Simulation summary

Compound & Space group & Method & Remark & Result \\
\hline
HfZr5C5 & C2/m & r2SCAN meta-GGA & - & crystal density 7.41 g/cm3; decomposition energy ΔE$_{d}$ (compound minus competing phases) 51 meV per atom; cohesive energy 7.56 eV/atom; DOS at E$_{F}$ 0.32 per eV per atom \\
I4/mmm SnF4(001) on Pnma CsPbBr3(010) & - & r²SCAN+rVV10 with HSE06 band edges & - & valence band offset ΔE$_{v}$ (positive if lower in CsPbBr$_{3}$) -5.53 eV; conduction band offset ΔE$_{c}$ (positive if lower in CsPbBr$_{3}$) -1.65 eV \\
cubic AgBr(100)/cubic IrP$_{3}$(100) heterojunction & - & r²SCAN+rVV10 with HSE06 band edges & - & valence band offset ΔE$_{v}$ (positive if lower in IrP$_{3}$) -1.68 eV; conduction band offset ΔE$_{c}$ (positive if lower in IrP$_{3}$) -0.434 eV \\
Al3Ir on amorphous Al2O3 & - & r²SCAN with HSE06 band edges & a learned potential made the glass; doubtful & Φ$_{Bp}$ 4.65 eV \\
ZrSSe/WSe$_{2}$ van der Waals heterostructure & - & r²SCAN+rVV10 with HSE06 band edges & this method failed a lab check: barrier for holes & valence band offset ΔE$_{v}$ (positive if lower in ZrSSe) 1.02 eV \\
tetragonal Mo$_{2}$B(101)/bcc W(100) junction, lattice match 4 & - & r²SCAN+rVV10 & - & W$_{sep}$ 5.87 J m-2; shortest film–substrate distance 2.27 Å; Φ(Mo$_{2}$B) − Φ(W) -0.389 eV \\
GaAs/Cd$_{0.3125}$Zn$_{0.6875}$S heterostructure (substrate: GaAs(110)) & - & HSE06 + spin-orbit coupling & this method failed a lab check: barrier for electrons & conduction band offset ΔE$_{c}$ (positive if lower in GaAs) -0.186 eV \\
cubic La$_{2}$O$_{3}$(110)/cubic SrTiO$_{3}$(110) junction & - & r²SCAN+rVV10 & - & W$_{sep}$ 1.63 J m-2; shortest film–substrate distance 1.92 Å; interfacial dipole -2.29 eV \\
cubic RbH(100)/hexagonal MoTe$_{2}$(0001) heterojunction & - & r²SCAN+rVV10 with HSE06 band edges & - & valence band offset ΔE$_{v}$ (positive if lower in MoTe$_{2}$) 0.261 eV; conduction band offset ΔE$_{c}$ (positive if lower in MoTe$_{2}$) 2.95 eV \\
tetragonal KN$_{3}$(100)/zircon-type YVO$_{4}$(100) junction & - & r²SCAN+rVV10 & - & W$_{sep}$ 0.951 J m-2; shortest film–substrate distance 2.44 Å; interfacial dipole -1.07 eV \\
hexagonal NbB$_{2}$(0001)/monoclinic As$_{2}$Te$_{3}$(100) junction & - & r²SCAN+rVV10 & - & shortest film–substrate distance 2.61 Å; interfacial dipole 0.0238 eV \\
tetragonal AlGaAs$_{2}$(100) [zincblende (110)]/trigonal HfS$_{2}$(0001) heterojunction & - & r²SCAN+rVV10 with HSE06 band edges & - & valence band offset ΔE$_{v}$ (positive if lower in HfS$_{2}$) 1.18 eV; conduction band offset ΔE$_{c}$ (positive if lower in HfS$_{2}$) 1.09 eV \\